DFT results

r2SCAN+rVV10 gives ZrO2 (polar orthorhombic Pca2₁) doped with Mg on 3.12% of the cation sublattice and charge-balanced by vacancies on 1.56% of O sites ((001) film, -2% biaxial strain, one Zr31MgO63 SQS) (remark: not checked against measurements) a mean static permittivity (at fixed strain) of 23.6, a static permittivity normal to the film (at fixed strain) of 27.2, a mean optical permittivity of 4.99, a static permittivity along the long axis a (at fixed strain) of 19.8, a static permittivity along b (at fixed strain) of 23.8 and a static permittivity along the polar axis c (at fixed strain) of 27.2. HSE06 predicts that germanium and titanium co-doped tetragonal-phase Hf0.5Zr0.5O2 (P42/nmc), at 6.25% and 6.25% of cation sites, respectively (zero pressure, one Hf14Zr14Ge2Ti2O64 SQS) (remark: the same calculation in r2SCAN+rVV10 missed its lab check; the tetragonal cell is distorted, and is tetragonal only on average; the cell is held, and may deform if free; functionals disagree widely) has a mean static permittivity (at fixed strain) of 22.6, a lowest principal static permittivity (at fixed strain) of 16.8, a middle principal static permittivity (at fixed strain) of 24.6 and a highest principal static permittivity (at fixed strain) of 26.5. r²SCAN predicts that Y-doped tetragonal (P42/nmc) ZrO2 with Y on 6.25% of cation sites and compensating vacancies on 1.56% of O sites (in-plane cell vectors of the polar phase's (111) plane scaled by +3% biaxial strain, own orientation of lowest energy, one special quasi-random Zr30Y2O63 cell) (remark: the same calculation in r2SCAN+rVV10 missed its lab check; the tetragonal cell is distorted, and is tetragonal only on average) has a mean static permittivity (at fixed strain) of 31.4, a static permittivity normal to the film (at fixed strain, with its fourfold axis at about 55° to the film's normal) of 27.0, a lowest principal static permittivity (at fixed strain) of 19.8, a middle principal static permittivity (at fixed strain) of 32.0 and a highest principal static permittivity (at fixed strain) of 42.5. r2SCAN+rVV10 with PBEsol's Born charges and ε∞ gives perovskite-phase SrTiO3 with 1 gallium substituted for titanium and 1 hydrogen interstitial for every 4 formula units (most stable configuration found, fully relaxed, Pm symmetry, pseudocubic a ≤ b ≤ c, clamped single-domain values at 0 K) (remark: this method missed its lab check; functionals disagree over twofold along one direction; the cell is polar, so this may be a frozen ferroelectric's response; omits the quantum motion that keeps real SrTiO3 non-polar) a mean static permittivity of 116, a static permittivity along a of 61.0, a static permittivity along b of 208 and a static permittivity along c of 77.8. PBEsol gives tetragonal (P42/nmc) HfO2 with In on 3.12% of the cation sites and Ta on 3.12% of the cation sites (stress-free, one quasi-random Hf30InTaO64 cell) (remark: the same calculation in r2SCAN+rVV10 missed its lab check; the tetragonal cell is distorted, and is tetragonal only on average; the cell is held, and may deform if free; linear only in small fields; functionals disagree widely; the atoms moved further after the cell was relaxed, which leaves some stress) a mean static permittivity (at fixed strain) of 37.9, a lowest principal static permittivity (at fixed strain) of 19.7, a middle principal static permittivity (at fixed strain) of 33.5 and a highest principal static permittivity (at fixed strain) of 60.5. HSE06 predicts that In-doped tetragonal (P42/nmc) Hf0.5Zr0.5O2 with In on 12.5% of cation sites and compensating vacancies on 3.12% of O sites (zero pressure, one Hf14Zr14In4O62 SQS) (remark: the same calculation in r2SCAN+rVV10 missed its lab check; the tetragonal cell is distorted, and is tetragonal only on average; the cell is held, and may deform if free; linear only in small fields; functionals disagree widely) has a mean static permittivity (at fixed strain) of 29.9, a lowest principal static permittivity (at fixed strain) of 21.1, a middle principal static permittivity (at fixed strain) of 31.1 and a highest principal static permittivity (at fixed strain) of 37.3. r2SCAN+rVV10 gives HfO2, polar orthorhombic Pca21 structure, O sublattice 3.12% vacant with no charge compensation (+2% biaxially strained (111) film, modeled with a cell of Hf32O62) (remark: not checked against measurements) a mean static permittivity (at fixed strain) of 23.3, a static permittivity normal to the film (at fixed strain) of 21.6, a mean optical permittivity of 5.07, a static permittivity along the long axis a (at fixed strain) of 20.3, a static permittivity along b (at fixed strain) of 25.3 and a static permittivity along the polar axis c (at fixed strain) of 24.3. PBEsol predicts that Hf0.5Zr0.5O2 in the tetragonal P42/nmc phase (in-plane cell vectors of the polar phase's (011) plane scaled by -2% biaxial strain, own orientation of lowest energy, one special quasi-random Hf16Zr16O64 cell) (remark: the same calculation in r2SCAN+rVV10 missed its lab check; functionals disagree widely) has a mean static permittivity (at fixed strain) of 140.3, a static permittivity normal to the film (at fixed strain, with its fourfold axis in the film's plane) of 359.2, a lowest principal static permittivity (at fixed strain) of 19.1, a middle principal static permittivity (at fixed strain) of 42.5 and a highest principal static permittivity (at fixed strain) of 359.2. LDA gives TiO2 in the rutile structure with La on 1 of the Ti sites and H on 1 of the interstitial sites in 16 formula units (configuration: lowest energy found, geometry: stress-free, space group: P1, axes: ideal rutile with a ≤ b, single domain, 0 K, fixed strain) (remark: the same calculation in r2SCAN+rVV10 missed its lab check; the rutile cell is partly reconstructed; the rutile cell can't hold a distortion that may lower it; the cell is polar, so this may be a frozen ferroelectric's response; undoped rutile TiO2 comes out much too soft) a mean static permittivity of 161, a static permittivity along a of 124, a static permittivity along b of 154 and a static permittivity along c of 206. LDA gives Sc-doped tetragonal (P42/nmc) HfO2 with Sc on 6.25% of cation sites and compensating vacancies on 1.56% of O sites (in-plane cell vectors of the polar phase's (001) plane scaled by 0% biaxial strain, own orientation of lowest energy, one special quasi-random Hf30Sc2O63 cell) (remark: the same calculation in r2SCAN+rVV10 missed its lab check; the tetragonal cell is distorted, and is tetragonal only on average) a mean static permittivity (at fixed strain) of 28.0, a static permittivity normal to the film (at fixed strain, with its fourfold axis in the film's plane) of 32.3, a lowest principal static permittivity (at fixed strain) of 20.1, a middle principal static permittivity (at fixed strain) of 31.5 and a highest principal static permittivity (at fixed strain) of 32.5. r2SCAN+rVV10 with PBEsol's Born charges and ε∞ predicts that rutile TiO2 with 1 Sc for Ti and 1 Sb for Ti in 8 formula units (lowest arrangement found, stress-free, space group C2/m, the ideal rutile cell's axes a ≤ b, single domain at 0 K and fixed strain) (remark: this method missed its lab check; undoped rutile TiO2 comes out much too soft) has a mean static permittivity of 115, a static permittivity along a of 78.6, a static permittivity along b of 78.6 and a static permittivity along c of 189. r2SCAN+rVV10 with PBEsol's Born charges and ε∞ predicts that SrSnO3 crystallized in a perovskite lattice ((111)-oriented single-domain P21/c film, misfit strain um = -2%, pseudocubic axes ordered a ≤ b ≤ c, 0 K, fixed-strain boundary conditions) (remark: not checked against measurements) has a mean static permittivity of 14.6, a static permittivity normal to the film of 15.9, a static permittivity along a of 14.6, a static permittivity along b of 14.6 and a static permittivity along c of 14.6. HSE06 predicts that Si-doped polar orthorhombic Hf0.5Zr0.5O2 (Pca2₁) with Si on 3.12% of cation sites (zero pressure, one Zr16Hf15SiO64 SQS) has a mean static permittivity (at fixed strain) of 23.0, a static permittivity along the long axis a (at fixed strain) of 20.0, a static permittivity along b (at fixed strain) of 24.4 and a static permittivity along the polar axis c (at fixed strain) of 24.7. r2SCAN+rVV10 with PBEsol's Born charges and ε∞ gives the 8-formula-unit anatase TiO2 cell containing 1 substitutional Pb_Ti and 2 interstitial H_i (lowest-energy configuration found, relaxed to zero stress, space group P2, parent anatase axes with a ≤ b, single domain at 0 K and constant strain) (remark: this method missed its lab check) a mean static permittivity of 33.2, a static permittivity along a of 35.9, a static permittivity along b of 35.9 and a static permittivity along c of 27.9. PBEsol predicts that a perovskite cell of 8 SrTiO3 units with 6 of its titanium atoms replaced by zirconium (one stress-free quasi-random supercell, space group: P21, pseudocubic axes: a ≤ b ≤ c, single domain, temperature: 0 K, strain: fixed) (remark: the same calculation in r2SCAN+rVV10 missed its lab check; the cell is polar, so this may be a frozen ferroelectric's response; omits the quantum motion that keeps real SrTiO3 non-polar) has a mean static permittivity of 51.5, a static permittivity along a of 62.1, a static permittivity along b of 54.0 and a static permittivity along c of 38.4. PBEsol gives BaTiO3 crystallized in a perovskite lattice ((001) film, -3% epitaxial strain, P4mm phase, pseudocubic a ≤ b, monodomain, at constant strain and T = 0 K) (remark: the same calculation in r2SCAN+rVV10 missed its lab check; the cell is polar, so this may be a frozen ferroelectric's response) a mean static permittivity of 67.0, a static permittivity normal to the film of 20.7, a static permittivity along a of 90.2, a static permittivity along b of 90.2 and a static permittivity along c of 20.7. LDA predicts that monoclinic Hf0.5Zr0.5O2 (P21/c) with Sc on 6.25% of its metal sites, 1.56% of its O sites vacant as charge compensation and an extra 3.12% vacant without it (zero pressure, one Hf15Zr15Sc2O61 SQS) (remark: not checked against measurements) has a mean static permittivity (at fixed strain) of 18.4, a mean optical permittivity of 5.52, a lowest principal static permittivity (at fixed strain) of 15.3, a middle principal static permittivity (at fixed strain) of 19.1 and a highest principal static permittivity (at fixed strain) of 20.7. LDA predicts that gadolinium- and gallium-doped Pca2_1 Hf0.5Zr0.5O2 with the two dopants on 3.12% and 3.12% of the cation sites respectively and 1.56% of the O sites vacant for charge compensation (zero pressure, one Hf15Zr15GdGaO63 SQS) has a mean static permittivity (at fixed strain) of 24.1, a static permittivity along the long axis a (at fixed strain) of 20.6, a static permittivity along b (at fixed strain) of 25.3 and a static permittivity along the polar axis c (at fixed strain) of 26.5. HSE06 predicts that orthorhombic HfO2 (Pca21, No. 29) with 12.5% of its cations replaced by Y, one (001) cation plane being filled before the adjacent one is started, and 3.12% of its O sites left vacant to balance the charge (supercell of Hf28Y4O62, σij = 0 for all components) (remark: a more distorted form of the stress-free polar phase is lower) has a mean static permittivity (at fixed strain) of 21.1, a static permittivity along the long axis a (at fixed strain) of 18.5, a static permittivity along b (at fixed strain) of 21.8 and a static permittivity along the polar axis c (at fixed strain) of 23.1. PBEsol predicts that polar orthorhombic (Pca21) Hf0.5Zr0.5O2 with Gd on 6.25% of the cation sites and F on 3.12% of the anion sites (zero pressure, one Hf15Zr15Gd2O62F2 SQS) has a mean static permittivity (at fixed strain) of 23.9, a static permittivity along the long axis a (at fixed strain) of 20.9, a static permittivity along b (at fixed strain) of 25.9 and a static permittivity along the polar axis c (at fixed strain) of 24.9. r2SCAN+rVV10 gives Sm-doped tetragonal (P42/nmc) HfO2 with Sm on 18.8% of cation sites and compensating vacancies on 4.69% of O sites (zero pressure, one Hf26Sm6O61 SQS) (remark: this method missed its lab check; the tetragonal cell is distorted, and is tetragonal only on average; the cell is held, and may deform if free; nearer to cubic than to tetragonal) a mean static permittivity (at fixed strain) of 36.9, a lowest principal static permittivity (at fixed strain) of 25.0, a middle principal static permittivity (at fixed strain) of 32.6 and a highest principal static permittivity (at fixed strain) of 53.1. LDA gives Hf0.75Zr0.25O2 (polar orthorhombic Pca2₁) doped with Sc on 6.25% of the cation sublattice and charge-balanced by vacancies on 1.56% of O sites (zero pressure, one Hf23Zr7Sc2O63 SQS) a mean static permittivity (at fixed strain) of 21.7, a static permittivity along the long axis a (at fixed strain) of 19.3, a static permittivity along b (at fixed strain) of 23.4 and a static permittivity along the polar axis c (at fixed strain) of 22.5. r²SCAN gives monoclinic (P21/c) ZrO2 with Ba on 3.12% of the cation sites and compensating vacancies on 1.56% of the O sites (clamped to the polar phase's (001) plane at -3% biaxial strain, in its own lowest orientation, one quasi-random Zr31BaO63 cell) (remark: not checked against measurements) a mean static permittivity (at fixed strain) of 19.2, a static permittivity normal to the film (at fixed strain, with its long axis along the film's normal and its twofold axis in the film's plane) of 16.9, a mean optical permittivity of 4.88, a lowest principal static permittivity (at fixed strain) of 16.5, a middle principal static permittivity (at fixed strain) of 20.3 and a highest principal static permittivity (at fixed strain) of 20.9. r2SCAN+rVV10 with PBEsol's Born charges and ε∞ gives Ruddlesden-Popper Sr2TiO4 with 1 La for Sr and 1 Al for Ti in 4 formula units (lowest arrangement found, stress-free, space group Pmm2, the ideal Ruddlesden-Popper cell's axes a ≤ b, single domain at 0 K and fixed strain) (remark: this method missed its lab check) a mean static permittivity of 36.1, a static permittivity along a of 44.4, a static permittivity along b of 44.4 and a static permittivity along c of 19.6.